Relaxed structures from a DFT study of these cases:
- a regular C-C bond with added H and OH near the interface of SiO2 on the polar faces of 4H-SiC (model 4)
- a regular C-C bond near the interface of SiO2 on the polar faces of 4H-SiC (model 4)

They can include metastable forms and reference structures, such as a clean host or a free molecule. Learned potentials proposed many of the starting structures, and made any amorphous part.

A periodic cell (C92H10O63Si118), relaxed in r2SCAN:
283
Lattice="11.0972 0 0 -0.4268 11.089 0 -0.2095 -0.4619 25.8273" pbc="T T T"
C 8.886 4.119 0.639
C 10.215 9.213 0.551
C 1.647 0.391 0.705
C 9.74 1.121 0.713
C 6.714 1.915 0.683
C 0.764 3.327 0.706
C 7.177 9.962 0.679
C 4.182 10.664 0.736
C 3.771 2.573 0.824
C 5.923 4.714 0.806
C 2.949 5.532 0.774
C -0.041 6.277 0.756
C 8.048 7.03 0.783
C 5.072 7.734 0.819
C 2.184 8.559 0.76
Si 6.317 0.15 1.253
Si 0.353 1.606 1.341
Si 8.453 2.37 1.294
Si 10.596 4.567 1.338
Si 1.682 6.785 1.302
Si 9.772 7.518 1.305
Si 0.807 9.745 1.308
Si 8.921 10.457 1.254
Si 3.351 0.84 1.373
Si 2.481 3.815 1.353
Si 7.63 5.302 1.368
Si 4.647 6.005 1.359
Si 6.772 8.236 1.376
Si 5.447 3.055 1.513
Si 3.844 8.969 1.51
C 6.352 0.127 3.191
C 0.368 1.597 3.229
C 8.474 2.348 3.207
C 10.607 4.556 3.231
C 1.667 6.789 3.216
C 9.769 7.522 3.212
C 0.8 9.724 3.211
C 8.915 10.46 3.177
C 3.359 0.846 3.262
C 5.48 3.059 3.345
C 2.494 3.812 3.252
C 7.628 5.292 3.257
C 4.659 6.017 3.261
C 6.779 8.254 3.259
C 3.813 8.986 3.343
Si 9.754 1.103 3.835
Si -0.049 6.289 3.844
Si 10.188 9.237 3.844
Si 7.205 9.984 3.841
Si 1.647 0.362 3.865
Si 6.782 1.832 3.882
Si 3.763 2.573 3.909
Si 0.787 3.323 3.868
Si 8.908 4.061 3.869
Si 5.928 4.798 3.908
Si 2.936 5.54 3.864
Si 8.066 7.023 3.867
Si 5.088 7.742 3.911
Si 2.08 8.497 3.881
Si 4.232 10.726 3.893
C 9.757 1.102 5.733
C -0.053 6.281 5.738
C 10.188 9.241 5.736
C 7.202 9.983 5.739
C 1.651 0.365 5.753
C 6.782 1.836 5.77
C 3.779 2.577 5.782
C 0.791 3.318 5.754
C 8.91 4.055 5.755
C 5.929 4.799 5.782
C 2.934 5.54 5.752
C 8.061 7.019 5.753
C 5.076 7.755 5.783
C 2.077 8.5 5.763
C 4.226 10.724 5.774
Si 8.06 0.607 6.393
Si 5.072 1.352 6.416
Si 2.073 2.094 6.4
Si 10.184 2.823 6.391
Si 7.21 3.563 6.404
Si 4.214 4.305 6.396
Si 1.224 5.045 6.376
Si 9.338 5.782 6.381
Si 6.353 6.526 6.402
Si 3.362 7.262 6.394
Si 0.368 8.007 6.382
Si 8.48 8.75 6.375
Si 5.502 9.488 6.405
Si 2.512 10.227 6.392
Si 10.611 10.966 6.376
C -0.055 -0.117 8.268
C 8.06 0.606 8.284
C 5.075 1.348 8.312
C 2.082 2.103 8.291
C 10.185 2.82 8.296
C 7.21 3.564 8.297
C 4.22 4.3 8.278
C 1.224 5.041 8.264
C 9.333 5.781 8.273
C 6.342 6.531 8.28
C 3.36 7.257 8.284
C 0.367 8.006 8.276
C 8.475 8.751 8.267
C 5.497 9.49 8.308
C 2.512 10.227 8.285
Si 1.657 0.378 8.893
Si 9.755 1.093 8.928
Si 6.79 1.836 8.93
Si 3.798 2.584 8.931
Si 0.791 3.328 8.917
Si 8.915 4.06 8.93
Si 5.925 4.803 8.903
Si 2.936 5.519 8.892
Si -0.055 6.269 8.885
Si 8.047 7.021 8.885
Si 5.063 7.763 8.921
Si 2.084 8.495 8.895
Si 10.18 9.252 8.884
Si 7.209 9.981 8.931
Si 4.212 10.715 8.948
C 1.66 0.386 10.764
C 9.749 1.086 10.831
C 6.803 1.829 10.804
C 3.82 2.583 10.825
C 0.785 3.33 10.816
C 8.919 4.068 10.837
C 5.925 4.814 10.767
C 2.935 5.499 10.769
C -0.049 6.268 10.762
C 8.045 7.027 10.75
C 5.055 7.766 10.817
C 2.084 8.488 10.774
C 10.183 9.257 10.759
C 7.205 9.983 10.834
C 4.204 10.712 10.866
Si 9.764 7.518 11.322
Si 0.804 9.743 11.347
Si 0.357 1.591 11.407
Si 2.512 3.769 11.429
Si 7.62 5.309 11.418
Si 4.634 6.02 11.396
Si 1.669 6.742 11.365
Si 6.778 8.257 11.428
Si 6.354 0.134 11.48
Si 3.352 0.884 11.454
Si 8.491 2.343 11.488
Si 5.571 3.091 11.468
Si 10.618 4.581 11.487
Si 3.761 8.978 11.488
Si 8.911 10.444 11.504
C 9.777 7.521 13.138
C 5.835 3.169 13.242
C 1.712 6.676 13.213
C 0.817 9.744 13.184
C 0.337 1.573 13.271
C 7.645 5.378 13.297
C 4.617 6.015 13.27
C 6.784 8.258 13.321
C 6.352 0.156 13.383
C 3.253 0.952 13.399
C 8.571 2.348 13.406
C 2.467 3.637 13.357
C 10.617 4.621 13.507
C 3.738 8.988 13.466
C 8.916 10.403 13.54
H 4.371 2.735 13.669
Si 8.14 7.065 13.826
Si 1.578 0.322 13.869
C 3.33 2.437 13.862
Si 0.738 3.273 13.945
Si 5.939 4.824 13.862
Si 2.946 5.434 13.88
Si 0.007 6.479 13.94
Si 5.092 7.709 13.926
Si 1.907 8.413 13.936
Si 10.342 9.088 13.942
Si 9.783 1.085 13.989
Si 6.853 1.904 13.975
Si 8.857 4.137 14.005
Si 4.186 10.781 13.987
Si 7.125 9.951 14.056
C 0.381 8.01 15.164
O 3.39 2.461 15.421
O 8.461 7.021 15.448
O 1.394 0.35 15.524
O 5.67 4.901 15.509
O 2.829 5.386 15.523
O 5.365 7.506 15.546
O 9.994 1.2 15.643
O 6.972 1.93 15.631
O 0.887 2.953 15.619
O 8.607 4.369 15.639
O 4.244 10.69 15.63
H 4.15 3.004 15.721
O 6.759 9.865 15.689
H 2.523 2.835 15.77
Si 0.399 1.463 16.186
H 0.382 8.064 16.245
Si 8.471 5.766 16.48
Si 5.625 6.208 16.494
Si 5.451 10.221 16.615
Si 2.909 5.526 17.13
Si 6.736 1.855 17.215
O 7.056 6.032 17.29
O 9.798 5.743 17.396
O 5.48 2.85 17.517
O 1.457 6.126 17.539
O 4.324 6.269 17.478
O 6.267 0.365 17.578
O 0.553 1.438 17.768
O 4.864 9.201 17.757
O 3.199 4.108 17.876
O 7.993 2.074 18.23
Si -0.02 6.22 18.237
Si 4.476 3.429 18.646
O -0.357 7.77 18.585
Si 0.23 0.874 19.247
O 10.484 10.386 19.163
Si 4.58 9.623 19.309
O 3.934 -0.259 19.458
O 3.748 2.291 19.48
O 0.062 5.241 19.546
O 5.422 4.303 19.645
Si -0.022 8.956 19.632
O 10.112 1.79 19.817
Si 8.492 1.986 19.788
O 1.581 9.016 19.759
O 5.96 9.996 20.003
O 1.586 0.948 20.126
Si 3.206 0.973 20.196
O 2.259 6.475 20.228
O 4.027 8.371 20.185
O 7.935 3.391 20.416
Si 2.529 8.029 20.624
O 7.947 0.768 20.722
Si 1.095 5.459 20.757
Si 6.444 3.895 20.856
O 8.261 9.284 20.938
O 10.581 8.489 21.103
Si 7.066 10.349 21.083
O 1.826 4.159 21.398
O 5.795 2.604 21.576
O 8.571 6.754 21.721
O 3.647 1.088 21.76
Si 9.152 8.263 21.804
O 6.528 5.152 21.865
O 0.402 6.179 22.03
O 2.146 8.217 22.202
Si 4.575 2.166 22.52
O 6.552 10.079 22.6
Si 7.484 6.109 22.745
Si 2.451 4.377 22.901
O 3.795 3.517 22.955
Si 1.392 7.029 23.031
O 2.619 5.958 23.299
O 6.632 7.382 23.37
O 9.182 8.564 23.409
Si 6.245 8.951 23.731
O 5.213 1.541 23.879
O 8.232 5.173 23.878
O 4.638 9.036 23.941
O 7.656 2.548 24.041
O 2.97 -0.343 24.137
O 0.997 1.435 24.103
O 10.123 3.257 24.086
O 1.472 3.931 24.079
O -0.02 10.063 24.069
O 0.329 7.47 24.169
Si 10.374 8.684 24.515
Si 8.653 3.731 24.573
Si 1.473 0.007 24.677
Si 0.474 2.848 24.689
Si 6.277 2.275 24.86
Si 3.466 9.628 24.873
O 7.039 9.468 25.049
O 5.746 3.836 25.213
O 2.453 8.33 25.195
H 9.538 0.67 25.441
H 2.776 5.079 25.511
H -0.253 5.797 25.488
H 7.801 6.568 25.52
H 3.626 2.123 25.558
H 4.803 7.277 25.554

A periodic cell (C92H10O63Si118), relaxed in r2SCAN:
283
Lattice="11.0972 0 0 -0.4268 11.089 0 -0.2095 -0.4619 25.8273" pbc="T T T"
C 8.881 4.111 0.636
C 10.213 9.208 0.55
C 1.643 0.386 0.701
C 9.736 1.116 0.708
C 6.708 1.909 0.681
C 0.759 3.323 0.698
C 7.172 9.96 0.678
C 4.177 10.659 0.734
C 3.767 2.569 0.819
C 5.918 4.708 0.798
C 2.944 5.528 0.766
C -0.046 6.272 0.751
C 8.045 7.026 0.78
C 5.069 7.731 0.816
C 2.178 8.553 0.761
Si 6.312 0.146 1.25
Si 8.919 10.453 1.247
Si 0.35 1.602 1.332
Si 8.447 2.364 1.286
Si 2.477 3.811 1.341
Si 10.591 4.561 1.328
Si 4.644 6 1.349
Si 1.678 6.781 1.294
Si 9.769 7.514 1.298
Si 0.802 9.742 1.303
Si 3.347 0.836 1.365
Si 7.626 5.297 1.358
Si 6.77 8.233 1.369
Si 5.444 3.051 1.506
Si 3.84 8.965 1.505
C 6.351 0.126 3.189
C 0.367 1.595 3.223
C 8.473 2.345 3.201
C 2.494 3.81 3.244
C 10.606 4.554 3.224
C 1.666 6.786 3.21
C 9.768 7.52 3.207
C 0.799 9.723 3.208
C 8.914 10.458 3.172
C 3.358 0.844 3.256
C 5.48 3.058 3.34
C 7.627 5.291 3.25
C 4.659 6.015 3.254
C 6.779 8.254 3.255
C 3.813 8.983 3.34
Si 9.753 1.101 3.825
Si -0.049 6.287 3.834
Si 10.187 9.236 3.836
Si 7.205 9.983 3.834
Si 1.646 0.36 3.855
Si 6.783 1.831 3.874
Si 3.763 2.571 3.898
Si 0.787 3.321 3.856
Si 8.907 4.059 3.858
Si 5.929 4.796 3.898
Si 2.936 5.538 3.852
Si 8.066 7.021 3.859
Si 5.09 7.74 3.903
Si 2.08 8.495 3.872
Si 4.233 10.724 3.885
C 1.654 0.365 5.745
C 9.757 1.102 5.726
C 0.794 3.319 5.744
C 8.912 4.056 5.748
C 2.938 5.54 5.742
C -0.051 6.282 5.729
C 8.062 7.019 5.749
C 10.189 9.241 5.729
C 7.204 9.984 5.735
C 6.786 1.837 5.764
C 3.784 2.577 5.775
C 5.933 4.8 5.775
C 5.081 7.754 5.778
C 2.08 8.499 5.755
C 4.23 10.724 5.768
Si 8.062 0.608 6.388
Si 5.079 1.352 6.404
Si 2.077 2.095 6.384
Si 10.187 2.823 6.378
Si 7.213 3.564 6.396
Si 4.219 4.307 6.382
Si 1.228 5.047 6.362
Si 9.342 5.783 6.371
Si 6.356 6.525 6.397
Si 3.366 7.262 6.381
Si 0.37 8.008 6.37
Si 8.481 8.751 6.367
Si 5.505 9.488 6.397
Si 2.516 10.227 6.379
Si 10.612 10.967 6.363
C 1.233 5.047 8.249
C -0.053 -0.114 8.255
C 8.062 0.611 8.285
C 5.086 1.349 8.304
C 2.089 2.106 8.274
C 10.19 2.822 8.282
C 7.218 3.567 8.295
C 4.23 4.304 8.267
C 9.34 5.784 8.266
C 6.347 6.529 8.282
C 3.369 7.259 8.271
C 0.372 8.012 8.266
C 8.477 8.754 8.261
C 5.504 9.491 8.305
C 2.521 10.228 8.273
Si 1.661 0.38 8.867
Si 9.76 1.096 8.918
Si 6.797 1.844 8.931
Si 3.808 2.586 8.899
Si 0.797 3.334 8.893
Si 8.927 4.062 8.92
Si 5.933 4.801 8.9
Si 2.943 5.524 8.876
Si -0.045 6.274 8.873
Si 8.054 7.024 8.877
Si 5.069 7.764 8.915
Si 2.093 8.495 8.879
Si 10.182 9.256 8.872
Si 7.215 9.986 8.93
Si 4.22 10.716 8.936
C 1.662 0.389 10.731
C -0.035 6.276 10.748
C 8.052 7.032 10.743
C 10.185 9.263 10.745
C 9.755 1.092 10.819
C 6.81 1.849 10.826
C 3.827 2.584 10.793
C 0.793 3.338 10.784
C 8.936 4.071 10.826
C 5.936 4.804 10.781
C 2.95 5.502 10.755
C 5.063 7.768 10.815
C 2.099 8.487 10.755
C 7.213 9.994 10.838
C 4.214 10.719 10.861
Si 9.777 7.524 11.312
Si 0.813 9.739 11.309
Si 3.344 0.888 11.406
Si 0.366 1.603 11.382
Si 5.542 3.083 11.441
Si 2.514 3.768 11.386
Si 7.643 5.313 11.401
Si 4.64 6.025 11.398
Si 1.683 6.744 11.357
Si 6.786 8.265 11.424
Si 6.362 0.141 11.488
Si 8.52 2.348 11.493
Si 10.637 4.59 11.472
Si 3.768 8.984 11.481
Si 8.924 10.457 11.516
C 9.786 7.529 13.127
C 0.844 9.744 13.13
C 0.359 1.599 13.221
C 1.734 6.676 13.206
C 3.299 1.033 13.345
C 5.716 3.136 13.336
C 2.56 3.612 13.298
C 7.656 5.348 13.279
C 4.621 6.015 13.273
C 6.79 8.264 13.315
C 6.349 0.171 13.397
C 8.572 2.366 13.418
C 10.658 4.632 13.468
C 3.744 9.003 13.464
C 8.932 10.429 13.552
Si 1.535 0.319 13.842
H 4.766 2.87 13.82
Si 8.146 7.064 13.813
C 3.189 2.406 13.882
Si 5.957 4.873 13.899
Si 2.952 5.432 13.914
Si 0.024 6.49 13.931
Si 5.099 7.724 13.931
Si 1.914 8.421 13.925
Si 10.357 9.11 13.939
Si 6.9 1.882 14.043
Si 0.741 3.264 13.983
Si 8.9 4.14 14.022
Si 4.185 10.786 14.008
Si 9.853 1.117 14.079
Si 7.143 9.959 14.068
H 3.355 2.471 14.968
C 0.394 8.027 15.143
O 1.319 0.173 15.43
O 8.457 7.035 15.428
O 5.733 4.951 15.52
O 2.862 5.375 15.536
O 5.379 7.534 15.542
O 10.216 1.276 15.632
O 0.842 3.069 15.581
O 8.627 4.405 15.636
O 4.234 10.73 15.646
O 7.004 1.945 15.677
O 6.745 9.882 15.689
H 0.398 8.093 16.223
Si 0.799 1.543 16.323
Si 8.486 5.799 16.488
Si 5.642 6.248 16.515
Si 5.452 10.248 16.633
H 2.907 0.903 16.842
O 2.444 1.744 16.855
Si 2.917 5.527 17.152
Si 6.745 1.89 17.278
O 7.078 6.083 17.302
O 9.818 5.797 17.383
O 1.467 6.174 17.512
O 4.33 6.309 17.46
O 6.265 0.389 17.59
O 5.51 2.894 17.562
O 0.172 1.417 17.813
O 4.855 9.217 17.751
O 3.193 4.205 18.022
Si 0.004 6.256 18.234
O 7.993 2.079 18.305
O -0.338 7.801 18.599
Si 4.472 3.452 18.673
Si 0.15 0.897 19.302
Si 4.566 9.639 19.309
O 10.43 10.392 19.294
O 3.922 -0.242 19.423
O 0.076 5.26 19.53
O 3.807 2.313 19.553
O 5.427 4.331 19.676
Si -0.039 8.969 19.682
O 1.564 9.052 19.813
Si 8.478 2 19.873
O 10.084 1.798 20.012
O 5.959 9.984 19.993
O 1.576 0.984 20.082
Si 3.187 0.989 20.174
O 2.253 6.499 20.23
O 4.013 8.393 20.191
O 7.914 3.406 20.492
Si 2.52 8.048 20.642
Si 1.105 5.46 20.746
O 7.886 0.774 20.773
Si 6.413 3.901 20.896
O 8.248 9.281 20.963
O 10.566 8.439 21.135
Si 7.045 10.342 21.093
O 1.844 4.163 21.383
O 5.763 2.609 21.612
O 8.536 6.742 21.738
O 3.624 1.047 21.755
Si 9.129 8.246 21.82
O 6.48 5.149 21.923
O 0.409 6.155 22.036
O 2.149 8.211 22.228
Si 4.539 2.131 22.524
O 6.518 10.057 22.603
Si 7.461 6.098 22.771
Si 2.434 4.366 22.899
O 3.743 3.462 23
Si 1.392 7.011 23.034
O 2.624 5.945 23.308
O 6.623 7.37 23.414
O 9.165 8.547 23.428
Si 6.232 8.94 23.741
O 5.191 1.509 23.886
O 8.229 5.162 23.895
O 7.638 2.534 24.04
O 4.625 9.013 23.953
O 2.963 -0.353 24.136
O 1.008 1.435 24.1
O 10.099 3.216 24.086
O 1.419 3.954 24.064
O -0.031 10.059 24.069
O 0.326 7.46 24.172
Si 10.371 8.673 24.512
Si 8.639 3.713 24.569
Si 1.468 0 24.669
Si 0.461 2.841 24.677
Si 6.257 2.259 24.849
Si 3.457 9.619 24.871
O 7.025 9.485 25.051
O 5.732 3.824 25.209
O 2.444 8.324 25.201
H 9.532 0.665 25.435
H 2.772 5.078 25.502
H -0.257 5.794 25.484
H 7.8 6.567 25.517
H 3.623 2.118 25.553
H 4.799 7.276 25.551

A periodic cell (C92H10O63Si118, charge -2), relaxed in r2SCAN:
283
Lattice="11.0972 0 0 -0.4268 11.089 0 -0.2095 -0.4619 25.8273" pbc="T T T"
C 10.216 9.212 0.546
C 8.882 4.113 0.628
C 1.647 0.389 0.698
C 9.739 1.118 0.704
C 6.708 1.909 0.67
C 0.761 3.325 0.694
C -0.042 6.273 0.746
C 7.175 9.962 0.675
C 4.18 10.659 0.731
C 3.769 2.569 0.815
C 5.92 4.709 0.793
C 2.948 5.528 0.762
C 8.049 7.027 0.774
C 5.072 7.73 0.812
C 2.181 8.554 0.76
Si 8.921 10.455 1.25
Si 6.315 0.147 1.252
Si 0.353 1.604 1.334
Si 8.448 2.365 1.283
Si 2.48 3.812 1.343
Si 10.593 4.563 1.328
Si 1.681 6.78 1.297
Si 9.773 7.515 1.298
Si 0.807 9.743 1.305
Si 3.351 0.837 1.368
Si 7.628 5.298 1.357
Si 4.646 6 1.352
Si 6.773 8.233 1.369
Si 5.447 3.051 1.505
Si 3.844 8.965 1.507
C 6.356 0.125 3.184
C 0.372 1.595 3.219
C 8.477 2.345 3.194
C 2.498 3.809 3.239
C 10.61 4.553 3.219
C 7.632 5.29 3.244
C 4.664 6.013 3.25
C 1.671 6.785 3.207
C 9.774 7.52 3.201
C 6.785 8.252 3.249
C 0.805 9.722 3.204
C 8.92 10.458 3.168
C 3.364 0.843 3.252
C 5.485 3.056 3.334
C 3.819 8.983 3.336
Si 9.759 1.101 3.831
Si -0.044 6.286 3.839
Si 10.193 9.235 3.841
Si 7.21 9.982 3.838
Si 1.652 0.36 3.861
Si 6.788 1.83 3.879
Si 3.769 2.57 3.904
Si 0.792 3.321 3.861
Si 8.912 4.057 3.863
Si 5.934 4.795 3.903
Si 2.942 5.537 3.858
Si 8.072 7.02 3.862
Si 5.095 7.739 3.907
Si 2.086 8.494 3.877
Si 4.238 10.724 3.89
C 1.662 0.363 5.74
C 9.766 1.101 5.721
C 0.801 3.317 5.739
C 8.919 4.053 5.743
C 2.945 5.537 5.737
C -0.043 6.279 5.725
C 8.071 7.016 5.742
C 10.197 9.239 5.725
C 7.213 9.981 5.728
C 6.793 1.834 5.759
C 3.79 2.575 5.769
C 5.94 4.797 5.77
C 5.089 7.752 5.771
C 2.087 8.497 5.75
C 4.238 10.722 5.763
Si 8.072 0.606 6.394
Si 5.085 1.35 6.415
Si 2.084 2.093 6.395
Si 10.196 2.821 6.39
Si 7.221 3.561 6.405
Si 4.226 4.302 6.392
Si 1.236 5.043 6.371
Si 9.349 5.779 6.379
Si 6.365 6.522 6.401
Si 3.375 7.259 6.388
Si 0.379 8.004 6.378
Si 8.49 8.748 6.372
Si 5.514 9.486 6.403
Si 2.524 10.225 6.388
Si -0.475 10.965 6.373
C 1.242 5.042 8.247
C -0.04 -0.117 8.253
C 8.076 0.606 8.275
C 5.092 1.347 8.299
C 2.097 2.103 8.271
C 10.201 2.82 8.284
C 7.227 3.562 8.29
C 4.237 4.298 8.263
C 9.349 5.778 8.263
C 6.359 6.527 8.271
C 3.38 7.254 8.266
C 0.383 8.006 8.261
C 8.49 8.748 8.254
C 5.516 9.488 8.296
C 2.532 10.225 8.268
Si 1.676 0.379 8.886
Si 9.771 1.093 8.934
Si 6.806 1.835 8.94
Si 3.813 2.582 8.928
Si 0.811 3.329 8.916
Si 8.933 4.055 8.938
Si 5.939 4.798 8.91
Si 2.955 5.517 8.891
Si -0.036 6.267 8.883
Si 8.063 7.018 8.885
Si 5.082 7.76 8.921
Si 2.106 8.492 8.886
Si 10.195 9.252 8.879
Si 7.228 9.982 8.935
Si 4.232 10.714 8.948
C 1.686 0.386 10.736
C -0.026 6.267 10.746
C 8.065 7.023 10.74
C 2.112 8.484 10.749
C 10.201 9.257 10.739
C 9.772 1.089 10.822
C 6.823 1.83 10.805
C 3.839 2.582 10.797
C 0.812 3.336 10.793
C 8.942 4.063 10.832
C 5.942 4.807 10.764
C 2.96 5.498 10.752
C 5.078 7.765 10.806
C 7.232 9.985 10.827
C 4.231 10.711 10.848
Si 9.788 7.518 11.315
Si 0.829 9.741 11.319
Si 0.388 1.599 11.401
Si 2.541 3.762 11.446
Si 7.64 5.3 11.422
Si 4.654 6.016 11.397
Si 1.696 6.739 11.356
Si 6.802 8.259 11.424
Si 6.379 0.138 11.484
Si 3.381 0.891 11.456
Si 8.517 2.34 11.516
Si 5.574 3.08 11.49
Si 10.647 4.578 11.495
Si 3.785 8.982 11.482
Si 8.941 10.452 11.518
C 9.802 7.526 13.123
C 0.845 9.73 13.132
C 0.394 1.587 13.23
C 5.843 3.158 13.244
C 1.744 6.677 13.194
C 2.517 3.647 13.339
C 7.671 5.373 13.29
C 4.642 6.017 13.263
C 6.81 8.265 13.308
C 6.384 0.16 13.381
C 3.305 0.948 13.356
C 8.614 2.34 13.434
C 10.651 4.624 13.482
C 3.768 8.992 13.451
C 8.955 10.415 13.534
Si 1.611 0.317 13.83
Si 8.165 7.066 13.808
Si 5.956 4.813 13.86
Si 2.969 5.41 13.879
Si 0.037 6.476 13.918
Si 5.116 7.712 13.913
Si 1.927 8.417 13.908
Si 10.377 9.103 13.923
Si 6.882 1.918 13.996
C 3.272 2.405 14.031
Si 0.79 3.27 13.985
Si 8.901 4.136 14.009
Si 7.163 9.964 14.048
Si 4.2 10.8 13.963
Si 9.889 1.099 14.064
H 4.304 2.706 14.16
H 2.862 2.302 15.034
C 0.408 8.016 15.136
O 1.371 0.207 15.43
O 8.474 7.051 15.431
O 5.742 4.94 15.5
O 2.863 5.428 15.517
O 5.388 7.535 15.534
O 10.21 1.179 15.638
O 0.826 3.023 15.602
O 8.642 4.404 15.637
O 4.256 10.737 15.617
O 7.007 1.949 15.659
O 6.768 9.877 15.679
H 0.415 8.086 16.216
Si 0.732 1.504 16.355
Si 8.491 5.8 16.467
Si 5.654 6.233 16.48
Si 5.464 10.252 16.595
H 2.908 0.99 16.738
Si 2.933 5.537 17.118
O 2.273 1.559 17.179
Si 6.752 1.882 17.244
O 7.085 6.078 17.291
O 9.817 5.811 17.386
O 1.488 6.184 17.53
O 4.353 6.296 17.456
O 6.29 0.376 17.579
O 5.506 2.867 17.572
O 4.844 9.235 17.731
O -0.012 1.532 17.832
O 3.193 4.199 17.981
Si 0.011 6.27 18.211
O 7.979 2.086 18.313
Si 4.469 3.462 18.649
O -0.326 7.817 18.594
Si 0.113 0.941 19.286
Si 4.558 9.665 19.276
O 10.431 10.418 19.265
O 3.928 -0.208 19.423
O 0.071 5.287 19.527
O 3.801 2.366 19.587
O 5.422 4.355 19.657
Si -0.04 8.999 19.658
O 1.56 9.084 19.816
Si 8.453 2.008 19.874
O 5.955 9.97 19.981
O 1.545 1.02 20.071
Si 3.158 1.023 20.137
O 10.047 1.78 20.087
O 2.257 6.523 20.242
O 4.005 8.423 20.176
O 7.898 3.42 20.499
Si 2.518 8.076 20.633
Si 1.1 5.487 20.735
O 7.825 0.797 20.784
Si 6.396 3.924 20.878
O 8.246 9.316 20.968
O 10.563 8.472 21.12
Si 7.022 10.355 21.084
O 1.829 4.186 21.381
O 5.739 2.65 21.621
O 3.592 1.069 21.737
O 8.539 6.768 21.734
Si 9.132 8.275 21.809
O 6.476 5.177 21.906
O 0.404 6.181 22.03
O 2.15 8.233 22.226
Si 4.51 2.144 22.508
O 6.501 10.057 22.598
Si 7.466 6.109 22.758
Si 2.413 4.383 22.896
O 3.712 3.467 23.014
Si 1.391 7.033 23.025
O 2.615 5.96 23.307
O 6.629 7.374 23.418
O 9.168 8.568 23.422
Si 6.231 8.944 23.738
O 5.175 1.521 23.871
O 8.234 5.159 23.876
O 7.629 2.536 24.031
O 4.625 9.007 23.956
O 2.966 -0.355 24.133
O 1.031 1.449 24.1
O 10.091 3.195 24.083
O 1.388 3.981 24.057
O -0.033 10.078 24.069
O 0.325 7.479 24.166
Si 10.371 8.689 24.51
Si 8.634 3.71 24.562
Si 1.475 0.009 24.67
Si 0.459 2.847 24.677
Si 6.245 2.261 24.838
Si 3.459 9.619 24.873
O 7.025 9.493 25.046
O 5.73 3.828 25.202
O 2.445 8.325 25.198
H 9.537 0.664 25.431
H 3.624 2.118 25.549
H 2.776 5.078 25.499
H -0.251 5.796 25.478
H 7.804 6.567 25.511
H 4.801 7.274 25.547
